amorphous InGaZnO4 of low density (5.24 g/cm³), O atom (bonded to 2 In, 1 Ga and 1 Zn at 1.88 to 2.29 Å), defect-free, quenched sample 2 by r²SCAN (remark: such values missed their lab check; a learned potential made the glass; the sign means little, as η is near 1) => oxygen-17 quadrupolar coupling C_Q -2.80 MHz, electric-field-gradient (EFG) asymmetry η 0.93
amorphous mixed oxide of indium, gallium and zinc in the atomic proportions 1:3:2, O atom (neighbours Ga at 1.82 Å (which has 4 O), Zn at 1.87 Å (4 O), Ga at 1.88 Å (3 O); 3.06 Å from the defect) at an O vacancy (charge 0; the missing O was bonded to 3 Ga; nearest metals Ga at 1.4 Å, Ga at 1.7 Å, Ga at 1.9 Å, Zn at 3.5 Å and Zn at 3.5 Å) by HSE06 on r²SCAN geometries (remark: such values missed their lab check; a learned potential made the glass) => oxygen-17 quadrupolar coupling C_Q 4.77 MHz, electric-field-gradient (EFG) asymmetry η 0.31